Calculated properties

[r2SCAN+rVV10] otherwise clean Si(001)-2×1, reaction PH* → P* + H* (decomposition of an adsorbed fragment; the group's H moves to a surface Si atom that is bonded to its site) bridging neighbouring atoms of two dimers in one row (Si and Si), 2.36 nm² cell (remark: this method missed its lab check on barriers; a state with two lone dangling bonds may have a lower, spin-polarized form; other bonds change too; the path was followed in a higher electronic state; the surface rearranged as it relaxed): activation barrier from the start of the path = 0.93 eV, reverse barrier = 1.06 eV
[PBE0-D3(BJ) on r2SCAN+rVV10 geometries] non-crystalline HfSiO4, reaction Si-O + H2O → Si-OH + H-O of one molecule with one Si-O bond, representative scissile bond of 1.62 Å, attacked Si center 4-fold coordinated by O, departing O 2-fold by Si with a bond angle of 140° (remark: barely checked against measurements; a learned potential made the glass; other bonds change too; probably about 0.2 eV too low, to judge by coupled cluster on molecules; the search is unsure in glasses with a metal; the highest of 2 saddles; includes the molecule's move from another atom, where it may react more easily): barrier to reaction from the molecule's energetically most favourable state beside the bond = 2.69 eV
[HSE06-D3(BJ)//r2SCAN+rVV10] α-cristobalite SiO2(101) with 4.9 F per nm², etch step (*O)2SiF2 + ClF3(g) → (*O)SiF3 + *OClF2 (ClF3 breaking the Si-O back bond; once the site has reacted with 1 HF), 1.63 nm² cell (remark: r2SCAN+rVV10 missed its lab check on barriers; a lower path may exist): reaction barrier measured from the adsorbed initial state = 0.99 eV, E(TS) − E(separated reactants) = 0.73 eV, overall activation barrier ΔE‡ (largest uphill difference between any state and a subsequent one) = 1.02 eV
[r2SCAN+rVV10] uncovered amorphous HfO2 surface, etch step *HfBr2 + HBr(g) → *HfBr2-Br + H (on 1 O) (HBr splitting its H-Br bond; once the site has reacted with 2 HBr), surface unit cell of 1.19 nm² (remark: not checked against measurements; a barrierless path may exist; a higher saddle may lie on the way; one patch of a glass that a learned potential made): Ea from an intermediate = 1.52 eV, energy of the transition state relative to the isolated reactants = -0.34 eV
[HSE06-D3(BJ)//r2SCAN+rVV10] bare GaSb(110), reaction Bi (adatom) + Sb (top layer) → Bi (top layer) + Sb (adatom) (an adatom's exchange into the top layer), surface cell area 1.58 nm² (remark: not checked against measurements): Ea = 0.92 eV, reverse barrier = 0.66 eV
[r2SCAN+rVV10] bare anatase TiO2(101), etch step SF6(g) → F (on 1 Ti) + SF5 (on 1 O) (SF6 breaking its S-F bond), 1.16 nm² cell (remark: not checked against measurements): reaction barrier with respect to the adsorbed reactant = 2.41 eV, energy of the transition state relative to the isolated reactants = 2.05 eV, reverse barrier = 3.36 eV, Ea,overall (largest rise from any state to a later one) = 2.41 eV
[HSE06-D3(BJ)//r2SCAN+rVV10 with a ωB97M-V cluster correction] Si0.5Ge0.5(100) (2×1) reconstruction with one Cl on each atom of the dimers, etch step (*Ge)(*Si)SiCl2 + HCl(g) → (*Si)SiCl3 + *GeH (HCl breaking the Si-Ge back bond; once the site has reacted with 1 HCl), surface unit cell of 1.22 nm² (remark: r2SCAN+rVV10 missed its lab check on barriers; includes the strain of a crowded layer; one random arrangement of the alloy): reaction barrier with respect to the adsorbed reactant = 2.02 eV, energy of the transition state relative to the isolated reactants = 1.85 eV, Ea,overall (largest rise from any state to a later one) = 2.02 eV
[RPBE//r2SCAN+rVV10] bare Mo(110), reaction RuCpEt(CO)2 → C9H9O2Ru* + H* (by C-H scission; RuCpEt(CO)2 = dicarbonyl(cyclopentadienyl)(ethyl)ruthenium), 1.12 nm² cell (remark: r2SCAN+rVV10 missed its lab check on barriers): energy barrier with respect to the adsorbed state = 0.39 eV, apparent barrier (transition state vs. separated reactants) = -0.94 eV
[rev-vdW-DF2//r2SCAN+rVV10] 2×1-reconstructed Ge(100) with SH and H sharing each dimer and no alternation of the SH side along the row, reaction S-H* + Hf(NMe2)4 → S-Hf(NMe2)3* + HNMe2 (first ligand exchange), surface cell area 1.28 nm² (remark: r2SCAN+rVV10 missed its lab check on barriers; a barrierless path may exist; the reference surface relaxed to a lower form): activation energy with respect to the adsorbed reactant = 0.03 eV, apparent activation energy (TS relative to the separated reactants) = -0.57 eV, activation energy of the reverse reaction starting from the adsorbed products = 0.81 eV, energetic span δE, max(Ej − Ei) with state j after state i, desorption included = 0.37 eV
[HSE06-D3(BJ)//r2SCAN+rVV10] β-Si3N4(0001) with 6.0 OH and 6.0 NH per nm², carrying the product of O-H* + Ru(tmm)(CO)3 → O-Ru(CO)3(tmm·H)*, reaction Ru(CO)3(tmm·H)* + H2 → Ru(CO)2(tmm·H)(H2)* + CO, 1.50 nm² surface unit cell (remark: not checked against measurements; a lower path may exist; the ligand could probably leave far faster unaided; the slab has a lower form): energy barrier with respect to the adsorbed state = 1.06 eV, apparent barrier (transition state vs. separated reactants) = 0.97 eV
[rev-vdW-DF2//r2SCAN+rVV10] hydroxylated α-Al2O3(0001) with 15.3 bridging OH/nm², reaction O-H* + CoCp2 → O-Co(C5H5)* + CpH (first ligand exchange), surface cell area 1.37 nm² (remark: r2SCAN+rVV10 missed its lab check on barriers; a higher saddle may lie on the way; a lower path may exist; a spin crossing wasn't calculated; its electronic state is in doubt; the path was followed in a higher electronic state): activation energy with respect to the adsorbed reactant = 2.67 eV, apparent activation energy (TS relative to the separated reactants) = 2.01 eV, activation energy of the reverse reaction starting from the adsorbed products = 0.60 eV
[RPBE//r2SCAN+rVV10] clean (110) face of SnO2 in the tetragonal rutile structure, etch step CH3Cl(g) → CH3 (on 1 O) + Cl (on 1 Sn) (CH3Cl breaking its C-Cl bond), 1.29 nm² supercell (remark: not checked against measurements; sensitive to the slab's thickness): reaction barrier measured from the adsorbed initial state = 1.35 eV, E(TS) − E(separated reactants) = 1.20 eV, reverse barrier = 2.22 eV
[r2SCAN+rVV10] bare W(110) surface, reaction C4H11OSi* + H2O → SiMe3(OMe) + OH* at a full inhibitor layer of methoxytrimethylsilane (bound by SiMe3(OMe) → SiC4H11O* + ½ H2; 2.7 per nm²), 1.48 nm² surface unit cell (remark: this method missed its lab check on layers' densities and losses; some of the layer's molecules broke further as it was packed): energy barrier with respect to the adsorbed state = 0.65 eV, apparent barrier (transition state vs. separated reactants) = 0.15 eV, reaction energy from the separated reactants to the adsorbed products = -1.02 eV, E(separated products) − E(separated reactants) = -0.44 eV, reaction energy for desorption of the gaseous product = 0.58 eV
[r2SCAN+rVV10] amorphous Si2N2O (1.7 NH2/nm², 3.4 OH/nm², 3.4 NH/nm²), reaction BuSH → SBu* + H* (by S-H scission, opening one of the surface's Si-N bonds; BuSH = butanethiol), 1.18 nm² surface unit cell (remark: this method missed its lab check on barriers; its edge-sharing tetrahedra may be unusually reactive; one patch of a glass that a learned potential made; the slab has a lower form): energy barrier with respect to the adsorbed state = 1.43 eV, apparent barrier (transition state vs. separated reactants) = 0.70 eV
[r2SCAN+rVV10] bixbyite Y2O3(111) after fluorination to 3.1 bridging F atoms per nm², etch step HF(g) → F (on 3 Y) + H (on 1 O) (HF splitting its H-F bond, starting over Y and O), 1.94 nm² supercell (remark: not checked against measurements; no saddle was found): energy barrier measured from the path's initial state = 0.00 eV
[optB88-vdW//r2SCAN+rVV10] clean (100)-oriented TiN surface, reaction butanal → C4H7O* + H* (by C-H scission, with the H going to the surface's N), 1.16 nm² surface unit cell (remark: r2SCAN+rVV10 missed its lab check on barriers; the path was followed in a higher electronic state): energy barrier with respect to the adsorbed state = 1.20 eV, apparent barrier (transition state vs. separated reactants) = -0.19 eV
[HSE06-D3(BJ)//r2SCAN+rVV10] uncovered MgO (100) crystal face, etch step *OH + *OH → *O + H2O(g) (H2O forming from OH and a neighbouring OH; once the site has reacted with 2 HF), 1.41 nm² supercell (remark: not checked against measurements; a higher saddle may lie on the way; the initial surface may have a lower form; the saddle covers only a later part of the step): Ea = 0.53 eV
[ωB97M-V//r2SCAN+rVV10 with a CCSD(T) cluster correction] otherwise H-terminated 4H-SiC(000-1) with bilayer steps, reaction H(g) + CH3* → CH2* + H2(g) (abstraction by a radical) at a surface Si atom at a step's edge, H on an adjacent Si, 2.62 nm² surface cell (remark: r2SCAN+rVV10 missed its lab check on barriers; a barrierless path may exist): activation energy with respect to the adsorbed reactant = 0.37 eV, apparent activation energy (TS relative to the separated reactants) = 0.39 eV, activation energy of the reverse reaction starting from the adsorbed products = 0.63 eV, energetic span δE, max(Ej − Ei) with state j after state i, desorption included = 0.39 eV
[optB88-vdW//r2SCAN+rVV10] bare Ru(0001) surface, reaction MoO2Cl2 → MoO2Cl2* (between the inhibitors) at a full inhibitor layer of trimethoxy(propyl)silane (bound by Si(nPr)(OMe)3 → SiC6H15O3* + ½ H2; 1.9 per nm²), 1.57 nm² surface unit cell (remark: not checked against measurements; the adsorbed precursor is ionized, so this holds only at about one per cell; the inhibitors move aside, over an unknown barrier; the top may be a constrained point on the way into the layer): energy barrier with respect to the adsorbed state = 0.61 eV
[r2SCAN+rVV10] m-ZrO2(-111) hydroxylated with 4.5 bridging OH nm⁻², reaction Hf(MeCp)2Me(OMe) → Hf(MeCp)2(OMe)* + Me* (Hf(MeCp)2Me(OMe) = methoxo(methyl)bis(methylcyclopentadienyl)hafnium), 1.33 nm² surface unit cell (remark: this method missed its lab check on barriers; includes a rearrangement of the surface): energy barrier with respect to the adsorbed state = 1.04 eV
[r2SCAN+rVV10] non-crystalline Na2Si2O5, reaction Si-O + H2O → Si-OH + H-O of one molecule with one Si-O bond, one reaction site chosen for a low transition state: 1.57 Å bond, attacked Si 4-fold coordinated by O, leaving O linked to 1 Si and 3 Na, making angles of 119°, 119° and 120° with the bond (remark: barely checked against measurements; a learned potential made the glass; other bonds change too; probably about 0.2 eV too low, to judge by coupled cluster on molecules; the search is unsure in glasses with a metal; includes the molecule's move from another atom, where it may react more easily; the attacked bond doesn't fully break): barrier to reaction from the molecule's energetically most favourable state beside the bond = 1.17 eV
[PBE0-D3(BJ) on r2SCAN+rVV10 geometries] a-SiOCN containing 11 at.% H (Si40O40N18C10H14 cell), reaction Si-N + HF → Si-F + H-N of one molecule with one Si-N bond, at the bond giving the lowest saddle point located (remark: barely checked against measurements; the glass is a bond-switching model; probably about 0.2 eV too low, to judge by coupled cluster on molecules; the molecule may have easier ways to react): barrier to reaction from the molecule's energetically most favourable state beside the bond = 0.79 eV
[RPBE//r2SCAN+rVV10] fluorinated β-Ga2O3(010) with 11.6 F/nm², ligand transfer F* + GeCl4 → Cl* + GeFCl3, which hands Cl to a top Ga atom (originally bonded to 3 F and 2 O), surface unit cell of 1.37 nm² (remark: r2SCAN+rVV10 missed its lab check on barriers; the surface is metastable, as it has a lower form): reaction barrier with respect to the adsorbed reactant = 0.35 eV, energy of the transition state relative to the isolated reactants = 0.91 eV, Ea,rev (from the adsorbed products) = 0.29 eV
[r2SCAN+rVV10] SiOₓ glass (x = 1.75, simulated as Si40O70), reaction Si-O + H2O → Si-OH + H-O of one molecule with one Si-O bond, at the bond giving the lowest saddle point located (remark: barely checked against measurements; the glass is a bond-switching model; probably about 0.2 eV too low, to judge by coupled cluster on molecules): barrier to reaction from the molecule's energetically most favourable state beside the bond = 0.84 eV
[r2SCAN+rVV10] non-crystalline InGaZnO4 with 6.9 surface OH per nm², reaction O-AlEt2* + H2O → O-AlEt(OH)* + C2H6 (co-reactant's ligand exchange; following O-H* + AlEt3 → O-AlEt2* + C2H6; the grafted Al is bonded to one O and one OH of the surface), surface cell area 1.16 nm² (remark: this method missed its lab check on barriers; one patch of a glass that a learned potential made; the reference surface relaxed to a lower form): activation energy with respect to the adsorbed reactant = 0.69 eV, apparent activation energy (TS relative to the separated reactants) = -0.13 eV, activation energy of the reverse reaction starting from the adsorbed products = 0.98 eV
[r2SCAN on r2SCAN+rVV10 geometries] P2O5-SiO2 glass with an atomic ratio Si:P of 8:1 (model composition Si32P4O74), reaction P-O + HCl → P-Cl + H-O of one molecule with one P-O bond, at the bond giving the lowest saddle point located (remark: barely checked against measurements; the glass is a bond-switching model; probably about 0.2 eV too low, to judge by coupled cluster on molecules; a higher saddle may lie on the way): barrier to reaction from the molecule's energetically most favourable state beside the bond = 1.55 eV
[HSE06-D3(BJ)//r2SCAN+rVV10] AlN(10-10) surface with one terminal Al-F bond per top-layer Al and one terminal N-H bond per top-layer N, etch step *AlF + *NH + HF(g) + HF(g) → *AlF-F + *NH-H + HF(g) (HF splitting its H-F bond over AlF and NH, with a second HF as the proton's relay), 0.93 nm² supercell (remark: not checked against measurements): reaction barrier measured from the adsorbed initial state = 2.27 eV, E(TS) − E(separated reactants) = 1.35 eV, reverse barrier height measured from the adsorbed product state = 0.43 eV